Within optB88-vdW//rev-vdW-DF2, H2 adsorbed on the Cl-precovered (6.9 nm⁻²), Al/Rh-terminated RhAl(110) surface (1.01 nm² of surface per periodic cell) (remark: the same calculation in rev-vdW-DF2 missed its lab check on clean surfaces) is found to have an adsorption energy (negative if bound) of -0.27 eV.

Within r2SCAN+rVV10//rev-vdW-DF2, Si2H6 on O/Ru(10-15) at an O precoverage of 8.9 atoms/nm² (1.35 nm² of surface per periodic cell) (remark: the same calculation in rev-vdW-DF2 missed its lab check on clean surfaces; it may split as it lands; the search may have missed a lower arrangement of the layer) is found to have an adsorption energy (negative if bound) of -1.40 eV.

Within rev-vdW-DF2, Ir(CH2CHCH2)3 on O/Ir(111) at an O precoverage of 5.0 atoms/nm² (1.61 nm² of surface per periodic cell) (remark: this method missed its lab check on clean surfaces) is found to have an adsorption energy (negative if bound) of -1.39 eV and a change in adsorption energy from the clean surface (positive if weaker) of -0.03 eV.

Within ωB97M-V//r2SCAN+rVV10, SiH3(NMe2) adsorbed on AlN(0001), with OH on three in four of the top Al atoms and H2O on the rest (coverage 1.00 per nm², intact) (remark: not checked against measurements; the slab has an unscreened polarization field; the surface is metastable, as it has a lower form; at best metastable, as a reacted form is lower in r2SCAN+rVV10) is found to have an adsorption energy (negative if bound) of -0.56 eV.

Within rev-vdW-DF2, SiCl4 adsorbed on an IrSi(011) slab (axes b < a < c), Si-terminated and precovered with 5.1 F per nm² (1.57 nm² of surface per periodic cell) (remark: this method missed its lab check on clean surfaces) is found to have an adsorption energy (negative if bound) of -0.45 eV and a change in adsorption energy from the clean surface (positive if weaker) of -0.02 eV.

SiH3Cl adsorbed on Ni/Si-terminated NiSi(111) precovered with 2.6 PF3 per nm² (1.16 nm² cell) was studied in optB88-vdW//rev-vdW-DF2 (remark: the same calculation in rev-vdW-DF2 missed its lab check on clean surfaces; an adsorbed state may be short-lived), where its adsorption energy (negative if bound) equals -0.46 eV and its change in adsorption energy from the clean surface (positive if weaker) equals -0.05 eV.

Within r2SCAN+rVV10//rev-vdW-DF2, atomically adsorbed chlorine on CH3-covered NiSi2(111) (Si-terminated, initial CH3 coverage 5.2/nm²) (1.15 nm² of surface per periodic cell) (remark: the same calculation in rev-vdW-DF2 missed its lab check on clean surfaces) is found to have an adsorption energy (negative if bound) of -3.66 eV and a change in adsorption energy from the clean surface (positive if weaker) of 0.02 eV.

CH3I adsorbed on Si-terminated ZrSi2(021) (axes c < a < b) was studied in r2SCAN+rVV10//rev-vdW-DF2 (remark: the same calculation in rev-vdW-DF2 missed its lab check), where its adsorption energy (negative if bound) equals -0.74 eV and its formation energy (against CH4(g), HI(g) and H2(g)) equals -0.01 eV.

trimethylgallium (TMG) on pristine GaSb(110) (molecular adsorbate, areal density 0.63 nm⁻²) was studied in rev-vdW-DF2//r2SCAN+rVV10 (remark: the same calculation in r2SCAN+rVV10 missed its lab check; at best metastable, as a reacted form is lower in r2SCAN+rVV10), where its adsorption energy (negative if bound) equals -0.68 eV.

Within r2SCAN+rVV10//rev-vdW-DF2, Al(N(CH3)2)2(iPr-amd) adsorbed on Al/Cu-terminated θ-CuAl2(101) (iPr-amd: N,N'-diisopropylacetamidinate) (remark: the same calculation in rev-vdW-DF2 missed its lab check) is found to have an adsorption energy (negative if bound) of -2.27 eV and a formation energy (against Al(s), CH4(g), NH3(g) and H2(g)) of 7.87 eV.

CH4 adsorbed on Rh(211) already carrying 7.5 CH3 adsorbates per square nanometre (1.07 nm² of surface per periodic cell) was studied in rev-vdW-DF2 (remark: this method missed its lab check on clean surfaces), where its adsorption energy (negative if bound) equals -0.13 eV and its change in adsorption energy from the clean surface (positive if weaker) equals 0.11 eV.

(dimethylamino)trimethylsilane (DMATMS) adsorbed on the bare IrO2(110) surface (molecular adsorbate, areal density 0.83 nm⁻²) was studied in rev-vdW-DF2 (remark: the same calculation in r2SCAN+rVV10 missed its lab check; distant slab atoms move, so it may depend on the cell's size; the thin slab distorts; at best metastable, as a reacted form is lower in r2SCAN+rVV10), where its adsorption energy (negative if bound) equals -2.53 eV.